transition-state theory on RPBE//r²SCAN+rVV10 run on otherwise clean Si(001)-2×1, with its top layer of Ge, reaction AsH* → As* + H* (decomposition of an adsorbed fragment; the group's H moves to a surface Ge atom that is two bonds from its site) bridging the two atoms of one dimer (Ge and Ge), periodic cell with a 2.36 nm² cross section (remark: r2SCAN+rVV10 missed its lab check on barriers) finished: log10 of the barrier-crossing rate constant (k in s⁻¹) at 400 °C = 4.7, log10 of the barrier-crossing rate constant (k in s⁻¹) at 600 °C = 6.6, log10 of the barrier-crossing rate constant (k in s⁻¹) at 800 °C = 7.8, log10 of the barrier-crossing rate constant (k in s⁻¹) at 1000 °C = 8.6